Relaxed structures from a DFT study of these cases:
- H2 adsorbed on amorphous Al2O3 with 7.2 OH per nm², carrying the product of O-H* + CoCp2 → O-Co(C5H5)* + CpH
- the reaction Co(C5H5)* + H2 → CoH(C5H5)* + H* (with that H on an atom that held the fragment) on amorphous Al2O3 with 7.2 OH per nm², carrying the product of O-H* + CoCp2 → O-Co(C5H5)* + CpH
- the reaction Co(C5H5)* + H2 → CoH* + CpH on amorphous Al2O3 with 7.2 OH per nm², carrying the product of O-H* + CoCp2 → O-Co(C5H5)* + CpH

They can include metastable forms and reference structures, such as a clean host or a free molecule. Learned potentials proposed many of the starting structures, and made any amorphous part.

A slab (Al36C5CoH18O61, net moment 1 μB), relaxed in r2SCAN+rVV10 with the first 52 atoms held:
121
Lattice="10.3634 0 0 -0.0736 10.699 0 0 0 30" pbc="T T F"
H 0.559 4.656 6
H 9.607 0.713 6.199
H 5.632 10.403 6.731
O 0.467 5.129 6.829
O 9.748 10.666 6.761
H 9.216 6.821 7.071
O 5.081 10.394 7.52
H 5.85 3.325 7.611
H 1.074 0.032 7.696
O 8.667 6.339 7.703
O 9.895 2.857 7.856
O 7.309 9.059 7.923
O 7.394 1.112 8.008
O 5.21 2.731 8.013
O 2.407 3.369 8.13
Al 9.449 4.684 8.081
Al 1.776 5.05 8.104
O 2.843 6.349 8.106
Al 8.641 10.293 8.097
O 1.708 0.529 8.281
Al 1.059 2.227 8.485
Al 5.694 1.061 8.626
O 7.882 4.029 8.639
O 9.609 8.793 8.656
Al 8.473 2.212 8.85
Al 5.698 9.097 8.78
Al 8.071 7.672 8.858
O 3.776 9.044 9.201
Al 3.864 3.176 9.336
O 0.419 4.942 9.326
O 9.387 0.712 9.424
Al 3.141 7.388 9.432
O 4.031 1.361 9.509
O 6.329 7.542 9.528
Al 2.936 10.63 9.5
O 5.972 10.427 9.972
Al 6.879 4.149 10.114
O 0.801 2.328 10.245
O 5.134 4.168 10.174
Al 10.305 8.272 10.16
O 1.593 7.613 10.329
O 9.011 7.104 10.36
O 7.605 2.534 10.503
O 2.728 4.054 10.619
Al 0.226 0.58 10.739
O 4.096 6.629 10.674
Al 0.954 4.024 10.781
O 1.936 10.629 10.955
O 7.274 5.504 11.122
Al 5.875 6.843 11.183
O 9.971 9.604 11.252
Al 4.009 4.947 11.604
Al 5.891 10.111 11.641
Al 8.884 5.956 11.69
O 10.025 4.587 11.89
Al 8.016 1.813 12.081
Al 2.008 7.249 12.086
O 9.718 1.274 12.202
O 6.399 8.463 12.224
O 4.408 10.538 12.509
O 6.872 0.567 12.577
O 2.49 5.624 12.602
O 5.236 5.979 12.622
O 0.292 7.393 12.649
Al 2.584 10.384 12.683
O 4.485 3.596 12.824
Al 10.125 9.099 12.888
O 7.648 3.151 13.148
O 2.755 8.521 13.069
O 2.378 1.38 13.406
O 8.614 5.923 13.503
O 0.901 10.214 13.511
Al 0.42 1.197 13.683
Al 9.622 4.341 13.727
Al 6.036 3.361 13.783
Al 3.541 2.556 13.896
O 0.403 2.982 13.884
Al 7.117 8.56 13.924
Al 5.459 0.241 14.032
O 8.866 8.566 13.952
Al 2.278 5.34 14.347
Al 5.147 6.177 14.325
H 1.168 3.259 14.436
Al 9.976 7.018 14.449
O 5.138 1.915 14.491
O 0.552 5.473 14.553
O 6.509 7.175 14.816
O 6.768 10.078 14.827
O 6.058 4.742 14.917
O 3.499 6.559 14.904
Al 2.87 8.34 14.946
O 4.087 9.87 14.909
O 9.559 1.021 14.997
O 2.676 3.714 14.955
Al 7.655 5.64 15.089
O 0.993 8.028 15.171
O 8.66 4.117 15.301
Al 8.209 0.09 15.823
O 8.881 6.711 15.948
H 0.712 8.568 15.922
H 4.182 9.894 15.877
Al 9.086 2.519 15.979
H 8.633 7.581 16.334
H 0.139 4.126 16.577
O 7.829 1.559 16.688
O 0.272 3.174 16.699
O 3.011 8.68 16.694
O 8.725 9.384 16.718
Co 2.229 2.997 16.798
H 5.017 2.304 16.864
H 2.755 8.006 17.323
H 3.201 0.356 17.427
C 4.127 2.409 17.467
H 8.796 9.525 17.664
C 3.186 1.383 17.764
C 3.712 3.611 18.133
H 4.219 4.563 18.077
C 2.167 1.966 18.554
C 2.508 3.345 18.809
H 1.264 1.476 18.887
H 1.913 4.048 19.37

A slab (Al36C5CoH20O61, net moment 1 μB), relaxed in r2SCAN+rVV10 with the first 52 atoms held:
123
Lattice="10.3634 0 0 -0.0736 10.699 0 0 0 30" pbc="T T F"
H 0.559 4.656 6
H 9.607 0.713 6.199
H 5.632 10.403 6.731
O 0.467 5.129 6.829
O 9.748 10.666 6.761
H 9.216 6.821 7.071
O 5.081 10.394 7.52
H 5.85 3.325 7.611
H 1.074 0.032 7.696
O 8.667 6.339 7.703
O 9.895 2.857 7.856
O 7.309 9.059 7.923
O 7.394 1.112 8.008
O 5.21 2.731 8.013
O 2.407 3.369 8.13
Al 9.449 4.684 8.081
Al 1.776 5.05 8.104
O 2.843 6.349 8.106
Al 8.641 10.293 8.097
O 1.708 0.529 8.281
Al 1.059 2.227 8.485
Al 5.694 1.061 8.626
O 7.882 4.029 8.639
O 9.609 8.793 8.656
Al 8.473 2.212 8.85
Al 5.698 9.097 8.78
Al 8.071 7.672 8.858
O 3.776 9.044 9.201
Al 3.864 3.176 9.336
O 0.419 4.942 9.326
O 9.387 0.712 9.424
Al 3.141 7.388 9.432
O 4.031 1.361 9.509
O 6.329 7.542 9.528
Al 2.936 10.63 9.5
O 5.972 10.427 9.972
Al 6.879 4.149 10.114
O 0.801 2.328 10.245
O 5.134 4.168 10.174
Al 10.305 8.272 10.16
O 1.593 7.613 10.329
O 9.011 7.104 10.36
O 7.605 2.534 10.503
O 2.728 4.054 10.619
Al 0.226 0.58 10.739
O 4.096 6.629 10.674
Al 0.954 4.024 10.781
O 1.936 10.629 10.955
O 7.274 5.504 11.122
Al 5.875 6.843 11.183
O 9.971 9.604 11.252
Al 4.009 4.947 11.604
Al 5.89 10.111 11.64
Al 8.885 5.955 11.689
O 10.025 4.586 11.89
Al 8.016 1.813 12.082
Al 2.008 7.247 12.086
O 9.719 1.276 12.203
O 6.398 8.463 12.224
O 4.407 10.539 12.508
O 6.872 0.566 12.577
O 2.491 5.623 12.604
O 5.237 5.979 12.622
O 0.291 7.392 12.645
Al 2.584 10.384 12.681
O 4.483 3.597 12.827
Al 10.126 9.099 12.887
O 7.646 3.15 13.149
O 2.754 8.521 13.067
O 2.379 1.379 13.408
O 8.614 5.923 13.503
O 0.901 10.214 13.51
Al 0.421 1.198 13.684
Al 9.627 4.343 13.729
Al 6.035 3.361 13.784
Al 3.541 2.556 13.901
O 0.405 2.983 13.886
Al 7.117 8.56 13.924
O 8.866 8.565 13.95
Al 5.464 0.241 14.031
Al 5.148 6.178 14.326
H 1.167 3.258 14.444
Al 2.28 5.338 14.35
Al 9.975 7.018 14.444
O 5.139 1.914 14.492
O 0.553 5.476 14.547
O 6.511 7.174 14.816
O 6.774 10.079 14.828
O 6.058 4.742 14.918
O 3.499 6.559 14.903
Al 2.87 8.339 14.944
O 4.102 9.856 14.906
O 9.563 1.022 14.998
O 2.677 3.712 14.964
Al 7.656 5.639 15.089
O 0.988 8.031 15.167
O 8.663 4.118 15.302
Al 8.212 0.091 15.823
O 8.883 6.711 15.948
H 0.699 8.599 15.895
H 4.206 9.872 15.873
Al 9.088 2.52 15.98
H 8.636 7.582 16.332
H 0.145 4.121 16.616
O 7.832 1.559 16.689
O 0.273 3.165 16.707
O 3.005 8.685 16.69
O 8.736 9.385 16.716
Co 2.229 2.97 16.802
H 5.023 2.3 16.867
H 3.218 0.314 17.349
H 2.72 8.018 17.315
H 0.988 6.262 17.367
C 4.128 2.375 17.466
C 3.193 1.33 17.718
H 1.503 5.822 17.683
H 8.807 9.526 17.662
C 3.698 3.547 18.174
H 4.198 4.504 18.16
C 2.163 1.873 18.521
H 1.263 1.363 18.829
C 2.49 3.244 18.828
H 1.883 3.919 19.413

A slab (Al36C5CoH20O61, net moment 1 μB), relaxed in r2SCAN+rVV10 with the first 52 atoms held:
123
Lattice="10.3634 0 0 -0.0736 10.699 0 0 0 30" pbc="T T F"
H 0.559 4.656 6
H 9.607 0.713 6.199
H 5.632 10.403 6.731
O 0.467 5.129 6.829
O 9.748 10.666 6.761
H 9.216 6.821 7.071
O 5.081 10.394 7.52
H 5.85 3.325 7.611
H 1.074 0.032 7.696
O 8.667 6.339 7.703
O 9.895 2.857 7.856
O 7.309 9.059 7.923
O 7.394 1.112 8.008
O 5.21 2.731 8.013
O 2.407 3.369 8.13
Al 9.449 4.684 8.081
Al 1.776 5.05 8.104
O 2.843 6.349 8.106
Al 8.641 10.293 8.097
O 1.708 0.529 8.281
Al 1.059 2.227 8.485
Al 5.694 1.061 8.626
O 7.882 4.029 8.639
O 9.609 8.793 8.656
Al 8.473 2.212 8.85
Al 5.698 9.097 8.78
Al 8.071 7.672 8.858
O 3.776 9.044 9.201
Al 3.864 3.176 9.336
O 0.419 4.942 9.326
O 9.387 0.712 9.424
Al 3.141 7.388 9.432
O 4.031 1.361 9.509
O 6.329 7.542 9.528
Al 2.936 10.63 9.5
O 5.972 10.427 9.972
Al 6.879 4.149 10.114
O 0.801 2.328 10.245
O 5.134 4.168 10.174
Al 10.305 8.272 10.16
O 1.593 7.613 10.329
O 9.011 7.104 10.36
O 7.605 2.534 10.503
O 2.728 4.054 10.619
Al 0.226 0.58 10.739
O 4.096 6.629 10.674
Al 0.954 4.024 10.781
O 1.936 10.629 10.955
O 7.274 5.504 11.122
Al 5.875 6.843 11.183
O 9.971 9.604 11.252
Al 4.009 4.947 11.604
Al 5.892 10.111 11.641
Al 8.883 5.957 11.693
O 10.024 4.587 11.89
Al 8.019 1.811 12.08
Al 2.009 7.249 12.085
O 9.719 1.273 12.203
O 6.399 8.462 12.227
O 4.409 10.538 12.509
O 6.872 0.569 12.577
O 2.49 5.624 12.601
O 5.236 5.98 12.622
O 0.292 7.393 12.648
Al 2.584 10.383 12.682
O 4.488 3.593 12.817
Al 10.124 9.099 12.888
O 7.657 3.15 13.149
O 2.756 8.52 13.068
O 2.379 1.38 13.405
O 8.611 5.922 13.509
O 0.902 10.213 13.511
Al 0.42 1.195 13.684
Al 9.614 4.338 13.726
Al 6.04 3.36 13.776
Al 3.543 2.556 13.892
O 0.398 2.98 13.886
Al 7.117 8.556 13.928
Al 5.459 0.24 14.032
O 8.866 8.567 13.951
Al 2.278 5.34 14.346
Al 5.151 6.174 14.325
H 1.166 3.26 14.433
Al 9.978 7.015 14.445
O 5.141 1.915 14.489
O 0.552 5.47 14.551
O 6.51 7.173 14.825
O 6.768 10.077 14.828
O 6.058 4.736 14.909
O 3.502 6.557 14.903
Al 2.872 8.338 14.944
O 4.085 9.871 14.909
O 9.56 1.018 14.999
O 2.678 3.714 14.95
Al 7.655 5.639 15.115
O 0.998 8.025 15.166
O 8.663 4.116 15.307
Al 8.206 0.091 15.824
O 8.895 6.72 15.948
H 0.721 8.557 15.925
H 4.178 9.895 15.877
Al 9.091 2.517 15.979
H 8.648 7.592 16.331
H 0.142 4.123 16.571
O 7.831 1.563 16.689
O 0.277 3.172 16.701
O 3.011 8.678 16.694
O 8.717 9.386 16.724
Co 2.237 3.011 16.797
H 5.028 2.35 16.851
H 2.763 7.999 17.32
H 3.242 0.389 17.451
C 4.143 2.453 17.462
H 6.818 4.9 17.475
H 7.174 5.517 17.701
H 8.798 9.533 17.669
C 3.217 1.42 17.778
H 4.209 4.617 18.046
C 3.718 3.658 18.117
C 2.197 1.999 18.569
C 2.523 3.384 18.805
H 1.303 1.502 18.915
H 1.924 4.087 19.364

A slab (Al36C5CoH18O61, net moment 3 μB), relaxed in r2SCAN+rVV10 with the first 52 atoms held:
121
Lattice="10.3634 0 0 -0.0736 10.699 0 0 0 30" pbc="T T F"
H 0.559 4.656 6
H 9.607 0.713 6.198
H 5.632 10.403 6.731
O 0.467 5.129 6.828
O 9.748 10.666 6.761
H 9.216 6.821 7.071
O 5.081 10.394 7.52
H 5.85 3.325 7.611
H 1.074 0.032 7.696
O 8.667 6.339 7.703
O 9.895 2.857 7.856
O 7.309 9.059 7.923
O 7.394 1.112 8.008
O 5.21 2.731 8.013
O 2.407 3.369 8.13
Al 9.449 4.684 8.081
Al 1.776 5.05 8.104
O 2.843 6.349 8.106
Al 8.641 10.293 8.097
O 1.708 0.529 8.281
Al 1.059 2.227 8.485
Al 5.694 1.061 8.626
O 7.882 4.029 8.639
O 9.609 8.793 8.656
Al 8.473 2.212 8.85
Al 5.698 9.097 8.78
Al 8.071 7.672 8.858
O 3.776 9.044 9.201
Al 3.864 3.176 9.336
O 0.419 4.942 9.326
O 9.387 0.712 9.424
Al 3.141 7.388 9.432
O 4.031 1.361 9.509
O 6.329 7.542 9.528
Al 2.936 10.63 9.5
O 5.972 10.427 9.972
Al 6.879 4.149 10.114
O 0.801 2.328 10.245
O 5.134 4.168 10.174
Al 10.305 8.272 10.16
O 1.593 7.613 10.329
O 9.011 7.104 10.36
O 7.605 2.534 10.503
O 2.728 4.054 10.619
Al 0.226 0.58 10.739
O 4.096 6.629 10.674
Al 0.954 4.024 10.782
O 1.936 10.629 10.955
O 7.274 5.504 11.122
Al 5.875 6.843 11.183
O 9.971 9.604 11.252
Al 4.009 4.947 11.604
Al 5.88 10.119 11.645
Al 8.89 5.946 11.698
O 10.039 4.568 11.92
Al 8.006 1.814 12.088
Al 1.996 7.261 12.081
O 9.717 1.296 12.187
O 6.378 8.459 12.216
O 4.388 10.536 12.513
O 6.859 0.573 12.582
O 2.481 5.635 12.577
O 5.236 5.972 12.62
O 0.277 7.395 12.65
Al 2.56 10.39 12.691
O 4.487 3.59 12.811
Al 10.103 9.1 12.891
O 2.738 8.525 13.072
O 7.635 3.142 13.17
O 2.331 1.405 13.373
O 8.609 5.908 13.515
O 0.881 10.214 13.52
Al 0.362 1.18 13.689
Al 6.02 3.346 13.796
Al 9.629 4.343 13.768
Al 3.515 2.561 13.861
Al 7.088 8.543 13.912
O 8.837 8.564 13.945
Al 5.393 0.239 14.049
O 0.331 2.938 14.063
Al 2.272 5.37 14.313
Al 5.146 6.165 14.322
H 1.192 3.246 14.439
O 5.089 1.918 14.508
O 0.553 5.482 14.543
Al 9.958 7.018 14.456
O 6.501 7.16 14.817
O 6.674 10.037 14.818
O 9.414 0.955 14.906
O 2.644 3.734 14.892
O 6.05 4.73 14.926
O 3.497 6.567 14.882
O 3.949 9.953 14.921
Al 2.849 8.345 14.95
Al 7.653 5.626 15.111
O 0.977 8.031 15.174
O 8.672 4.112 15.342
Al 8.113 0.058 15.798
Al 9.021 2.471 15.929
O 8.868 6.721 15.949
H 3.985 10.03 15.89
H 0.711 8.529 15.958
H 8.605 7.593 16.324
O 7.754 1.533 16.66
O 3.017 8.634 16.701
O 8.636 9.369 16.717
Co 2.031 3.46 16.842
O 0.199 2.665 16.893
H 4.935 3.096 17.063
H 3.907 5.582 17.339
H 2.758 7.959 17.327
H 0.184 2.096 17.668
C 4.082 3.373 17.666
H 8.602 9.485 17.669
C 3.533 4.681 17.805
C 3.301 2.488 18.452
H 3.461 1.425 18.55
C 2.414 4.596 18.68
H 1.785 5.415 18.995
C 2.29 3.244 19.095
H 1.522 2.854 19.747

A slab (Al36CoH14O61, net moment 3 μB), relaxed in r2SCAN+rVV10 with the first 52 atoms held:
112
Lattice="10.3634 0 0 -0.0736 10.699 0 0 0 30" pbc="T T F"
H 0.559 4.656 6
H 9.607 0.713 6.198
H 5.632 10.403 6.731
O 0.467 5.129 6.828
O 9.748 10.666 6.761
H 9.216 6.821 7.071
O 5.081 10.394 7.52
H 5.85 3.325 7.611
H 1.074 0.032 7.696
O 8.667 6.339 7.703
O 9.895 2.857 7.856
O 7.309 9.059 7.923
O 7.394 1.112 8.008
O 5.21 2.731 8.013
O 2.407 3.369 8.13
Al 9.449 4.684 8.081
Al 1.776 5.05 8.104
O 2.843 6.349 8.106
Al 8.641 10.293 8.097
O 1.708 0.529 8.281
Al 1.059 2.227 8.485
Al 5.694 1.061 8.626
O 7.882 4.029 8.639
O 9.609 8.793 8.656
Al 8.473 2.212 8.85
Al 5.698 9.097 8.78
Al 8.071 7.672 8.858
O 3.776 9.044 9.201
Al 3.864 3.176 9.336
O 0.419 4.942 9.326
O 9.387 0.712 9.424
Al 3.141 7.388 9.432
O 4.031 1.361 9.509
O 6.329 7.542 9.528
Al 2.936 10.63 9.5
O 5.972 10.427 9.972
Al 6.879 4.149 10.114
O 0.801 2.328 10.245
O 5.134 4.168 10.174
Al 10.305 8.272 10.16
O 1.593 7.613 10.329
O 9.011 7.104 10.36
O 7.605 2.534 10.503
O 2.728 4.054 10.619
Al 0.226 0.58 10.739
O 4.096 6.629 10.674
Al 0.954 4.024 10.782
O 1.936 10.629 10.955
O 7.274 5.504 11.122
Al 5.875 6.843 11.183
O 9.971 9.604 11.252
Al 4.009 4.947 11.604
Al 8.894 5.944 11.684
Al 5.892 10.137 11.654
O 10.01 4.54 11.902
Al 8.043 1.806 12.072
Al 1.999 7.257 12.074
O 9.742 1.291 12.214
O 6.379 8.454 12.196
O 4.399 10.511 12.537
O 6.889 0.596 12.557
O 2.451 5.635 12.577
O 5.224 5.979 12.62
O 0.259 7.374 12.629
Al 2.556 10.387 12.693
O 4.557 3.551 12.75
Al 10.099 9.103 12.893
O 2.718 8.526 13.064
O 7.751 3.147 13.21
O 2.346 1.386 13.364
O 8.587 5.875 13.503
O 0.871 10.208 13.535
Al 0.39 1.186 13.739
Al 9.494 4.201 13.696
Al 3.52 2.579 13.828
Al 6.047 3.297 13.777
Al 7.065 8.51 13.884
O 8.818 8.526 13.921
Al 5.335 0.205 14.102
O 0.332 2.937 14.098
Al 2.252 5.342 14.326
Al 5.113 6.131 14.325
Al 9.933 6.998 14.374
O 5.098 1.902 14.484
H 1.216 3.264 14.476
O 0.491 5.436 14.578
O 2.656 3.741 14.779
O 6.492 7.13 14.809
O 6.659 9.998 14.772
O 6.057 4.698 14.882
O 3.479 6.563 14.869
Al 2.817 8.319 14.946
O 9.462 0.95 15.017
O 3.918 9.926 14.957
Al 7.605 5.629 15.073
O 0.941 7.987 15.118
O 8.663 4.135 15.4
Al 8.013 10.696 15.78
H 3.918 9.99 15.93
Al 8.907 2.424 16.023
O 8.887 6.66 15.952
H 0.758 8.331 16.003
H 8.667 7.542 16.362
O 7.589 1.46 16.574
Co 0 5.019 16.593
O 2.9 8.599 16.696
O 8.565 9.277 16.689
O 10.146 3.075 17.114
H 2.713 7.875 17.295
H 1.032 5.738 17.54
H 8.619 9.409 17.639
H 0.387 2.633 17.71
